Measurements on MgCl2 (R-3m) at ambient pressure find a refractive index of 1.675 (at 589 nm). PBE+D3(BJ) predicts that α-MgCl2 (R-3m) (at 4 GPa) has a lowest q = 0 optical phonon frequency ν<sub>opt</sub> (minus sign if imaginary) of 175.6 1/cm, an average ε<sub>∞</sub> of 3.119, an orientationally averaged refractive index in the long-wavelength limit of 1.766 and an extraordinary minus ordinary refractive index of -0.031.

PET-OMat-S (machine-learned potential) predicts that monoclinic Pb<sub>3</sub>S<sub>2</sub>Se (P2/m, monoclinic) has a lowest q = 0 optical phonon frequency ν<sub>opt</sub> (minus sign if imaginary) of -26.97 1/cm.

MACE-MPA-0 (machine-learned potential) predicts that hexagonal NbLiO<sub>2</sub> (P6<sub>3</sub>/mmc, hexagonal) (+3% biaxial strain in the (0001) plane, other dimensions held) has a lowest q = 0 optical phonon frequency ν<sub>opt</sub> (minus sign if imaginary) of 57.23 1/cm.

PET-OMAD-S (machine-learned potential) gives orthorhombic ZrHfSi<sub>2</sub>O<sub>8</sub> (C222, orthorhombic) (-0.5% uniaxial strain along [100]) a lowest q = 0 optical phonon frequency ν<sub>opt</sub> (minus sign if imaginary) of 101.9 1/cm.

MACE-MPA-0 (machine-learned potential) predicts that tetragonal ZrAl<sub>2</sub>SrO<sub>6</sub> (P4/mmm, tetragonal) has a lowest q = 0 optical phonon frequency ν<sub>opt</sub> (minus sign if imaginary) of -211.0 1/cm.

SevenNet-l3i5 (machine-learned potential) predicts that rhombohedral AlInPSb (R3m, rhombohedral) (+1% biaxial strain in the (0001) plane) has a lowest q = 0 optical phonon frequency ν<sub>opt</sub> (minus sign if imaginary) of 60.85 1/cm.

MACE-MPA-0 (machine-learned potential) predicts that orthorhombic WMoZr<sub>2</sub>Si<sub>8</sub> (C222, orthorhombic) has a lowest q = 0 optical phonon frequency ν<sub>opt</sub> (minus sign if imaginary) of 77.85 1/cm.

DFT-r2SCAN gives trigonal GeSi<sub>2</sub> (P-3m1, trigonal) (-1% biaxial strain in the (0001) plane) a lowest q = 0 optical phonon frequency ν<sub>opt</sub> (minus sign if imaginary) of 77.02 1/cm.

DFT-r2SCAN gives NaCl-type CsF (+1% biaxial strain in the (001) plane) a lowest q = 0 optical phonon frequency ν<sub>opt</sub> (minus sign if imaginary) of 115.2 1/cm.

DFT-PBE gives rhombohedral ordered Hg<sub>0.5</sub>Zn<sub>0.5</sub>Te (R3m, rhombohedral) a lowest q = 0 optical phonon frequency ν<sub>opt</sub> (minus sign if imaginary) of 41.03 1/cm.

DFT-PBEsol predicts that trigonal Al<sub>6</sub>P<sub>5</sub>As (P3m1, trigonal) (on the lattice of Ga6P5As) has a lowest q = 0 optical phonon frequency ν<sub>opt</sub> (minus sign if imaginary) of 54.33 1/cm and an average ε<sub>∞</sub> of 8.466.

DFT-PBE predicts that wurtzite InP (P6<sub>3</sub>mc, hexagonal) (-0.8% uniaxial strain along [1-100]) has a lowest q = 0 optical phonon frequency ν<sub>opt</sub> (minus sign if imaginary) of 46.72 1/cm.